Calculated properties

Formula, Space group, Case, Functional, Remark, Result
NdSF, P4/nmm, -, HSE06 hybrid DFT, -, net moment 1.00 μB/atom
W4BC, P2/c, 1:1 superlattice, PET-MAD-S 1.6 (machine-learned potential), -, bulk modulus 310 GPa
Co2PdMoGe2, P4mm, -, PET-OMat-S (machine-learned potential), -, shear modulus (Hill average) 57.52 GPa; Young's modulus (Hill average) 155.3 GPa; elastic constant C11 220.8 GPa; elastic constant C12 141.2 GPa; elastic constant C13 135.6 GPa; elastic constant C33 305.5 GPa
PtCo3, P4/mmm, -, DFT (PBEsol), -, bulk modulus 247 GPa
PtIr3Ba2, R-3m, -, r2SCAN meta-GGA, -, volume 20.5 Å³/atom
HfSb2, P4/nmm, -, DFT (PBEsol), -, bulk modulus 96 GPa
ordered Mo3Mg0.5Cd0.5, Pm-3, 1:1 superlattice, r2SCAN meta-GGA, -, energy of formation 0.30 eV/atom
Au3Rb2CsAs2, R-3m, -, OFR2, -, hole mass (harmonic mean over directions) 0.620 m_e
Ti, P6/mmm, -, DFT (PBEsol), -, density of states within about 0.4 eV of the Fermi level 1.146 states/eV per atom
SnPbSe2, -, "free-standing 2D crystal, bilayer, one layer rotated by 180°, Pb directly above Se", HISS, -, density of states within about 0.2 eV of the Fermi level 0.222 states/eV per atom
AlCsAsH, P3m1, -, PET-MAD-S 1.6 (machine-learned potential), -, volume 24.6 Å³/atom
GaMnZrC, P-6m2, -, r2SCAN meta-GGA, doubtful, energy of formation -0.39 eV/atom
Hf3Pt2Ni, P21/m, -, DFT (PBEsol), -, energy of formation -0.90 eV/atom
NiPtCo, P-6m2, -, MACE-MPA-0 (machine-learned potential), -, elastic constant C44 57.42 GPa; Poisson's ratio (Hill average) 0.326; longitudinal speed of sound in a polycrystal 4.915 km/s; transverse speed of sound in a polycrystal 2.496 km/s; elastic Debye temperature 356.5 K
W5Nb, C2/m, -, r2SCAN meta-GGA, -, energy of formation -0.04 eV/atom
Rh3Ir3Hf4, Cmme, 2:2 superlattice, r2SCAN meta-GGA, -, density of states within about 0.4 eV of the Fermi level 0.645 states/eV per atom
SnGeSe4, I-4, 3 + 3 superlattice, GW (G0W0@r2SCAN), -, median energy of the optical transitions 5.822 eV
YNi2SiGe, P4/nmm, 1 + 1 superlattice, DFT (PBEsol), -, elastic constant C33 215.5 GPa; elastic constant C44 78.39 GPa; highest zone-centre vibration of the computed cell 377.9 cm⁻¹; Poisson's ratio (Hill average) 0.310; longitudinal speed of sound in a polycrystal 5.801 km/s; transverse speed of sound in a polycrystal 3.046 km/s
BiSn2Cu4Sb, P-6m2, 2:2 superlattice, DFT (PBEsol), -, density of states within about 0.4 eV of the Fermi level 0.362 states/eV per atom
WZr2SiGe, Pmc2_1, 2:2 superlattice, MGGAC, -, density of states within about 0.4 eV of the Fermi level 0.315 states/eV per atom
PtNiMo2, Pmm2, 1:1 superlattice, HSE06 hybrid DFT, -, energy of formation -0.11 eV/atom
Mn2FeIr2CoAlGa, Pmm2, 1 + 1 superlattice, r2SCAN meta-GGA, "doubtful: the cells may differ in a second way, such as a distortion that only some of them made, so their differences needn't come from the stated change", mean distance to the nearest neighbour 2.552 Å; lattice constant a 4.135 Å; lattice constant b 4.180 Å; lattice constant c 6.124 Å
Sn2In2AuSb, P2/c, 2:2 superlattice, PET-OMat-S (machine-learned potential), -, volume 29.2 Å³/atom
GaAlIn2Ti2Hf2, Pmm2, 1:1 superlattice, DFT (PBEsol), -, energy of formation -0.33 eV/atom